## amorphous form of InGaZnO4, O atom (bonded to 3 In and 1 Ga at 2.07 to 2.27 Å), defect-free, quenched sample 8
LAK on r²SCAN geometries results
remark: such values missed their lab check; a learned potential made the glass
quadrupole coupling C_Q of ¹⁷O: -2.21 MHz

## amorphous In-Ga-Zn oxide (In:Ga:Zn = 5:1:6), O atom (bonded to 3 In and 1 Zn; to 3 In without the defect; 3.20 Å from the defect) at interstitial H (charge -1; as a hydroxyl; nearest metals Zn at 2.4 Å, Zn at 2.5 Å, In at 2.5 Å, Zn at 2.5 Å and In at 2.9 Å)
HSE06 on r²SCAN geometries results
remark: such values missed their lab check; a learned potential made the glass; metals trap two of the electrons, and in HSE06 such forms are almost never as stable as charge +1; includes a lasting rearrangement of the glass; the sign means little, as η is near 1
quadrupole coupling C_Q of ¹⁷O: 3.02 MHz

## In-Zn-O in the amorphous phase (In:Zn at. ratio 1:3), O atom (bonded to 2 In and 2 Zn; 3.58 Å from the defect) at an O vacancy (charge 0; the missing O was bonded to 1 In and 3 Zn; nearest metals Zn at 1.7 Å, In at 1.9 Å, Zn at 1.9 Å, Zn at 2.2 Å and Zn at 3.0 Å)
r2SCAN results
remark: such values missed their lab check; a learned potential made the glass; it may ionize in a larger cell; the sign means little, as η is near 1
quadrupole coupling C_Q of ¹⁷O: 3.70 MHz
field-gradient asymmetry η: 0.97

## In-Ga-O in the amorphous phase (In:Ga at. ratio 2:1), O atom (bonded to 2 In and 1 Ga; 3.15 Å from the defect) at interstitial H (charge -1; as H on metal; nearest metals In at 1.9 Å, In at 1.9 Å, In at 2.8 Å, In at 3.0 Å and In at 3.3 Å)
LAK on r²SCAN geometries results
remark: such values missed their lab check; a learned potential made the glass; usually not the lowest form at this charge; includes a lasting rearrangement of the glass
quadrupole coupling C_Q of ¹⁷O: 4.84 MHz

## amorphous In-Ga-Zn-O (In:Ga:Zn = 3:2:1), O atom (bonded to 2 In and 2 Ga; 3.06 Å from the defect) at interstitial H (charge +1; as a hydroxyl; nearest metals In at 2.4 Å, In at 2.6 Å, Ga at 2.6 Å, Ga at 2.6 Å and Zn at 2.7 Å)
HSE06 on r²SCAN geometries results
remark: such values missed their lab check; a learned potential made the glass
quadrupole coupling C_Q of ¹⁷O: 3.51 MHz

## In-Zn-O in the amorphous phase (In:Zn at. ratio 1:2), O atom (neighbours Zn at 2.02 Å (which has 4 O), Zn at 2.06 Å (4 O), Zn at 2.09 Å (4 O), In at 2.12 Å (5 O); 2.34 Å from the defect) at an O vacancy (charge +2; the missing O was bonded to 3 In and 2 Zn; nearest metals Zn at 2.2 Å, In at 2.4 Å, In at 2.4 Å, Zn at 2.4 Å and In at 2.6 Å)
HSE06 on r²SCAN geometries results
remark: such values missed their lab check; a learned potential made the glass
quadrupole coupling C_Q of ¹⁷O: 3.66 MHz
field-gradient asymmetry η: 0.42

## amorphous In-Ga-Zn-O (In:Ga:Zn = 4:2:3), O atom (bonded to 2 Ga and 1 Zn; 3.81 Å from the defect) at interstitial H (charge -1; as a hydroxyl; nearest metals Ga at 2.2 Å, Zn at 2.2 Å, Ga at 2.5 Å, Zn at 2.6 Å and In at 3.1 Å)
LAK on r²SCAN geometries results
remark: such values missed their lab check; a learned potential made the glass; metals trap two of the electrons, and in HSE06 such forms are almost never as stable as charge +1; includes a lasting rearrangement of the glass
quadrupole coupling C_Q of ¹⁷O: 4.28 MHz

## amorphous form of Ga2O3, O atom (bonded to 4 Ga; 3.39 Å from the defect) at interstitial H (charge +1; as a hydroxyl; nearest metals Ga at 2.5 Å, Ga at 2.7 Å, Ga at 2.8 Å, Ga at 2.8 Å and Ga at 2.8 Å)
r2SCAN results
remark: such values missed their lab check; a learned potential made the glass
quadrupole coupling C_Q of ¹⁷O: 2.79 MHz
field-gradient asymmetry η: 0.64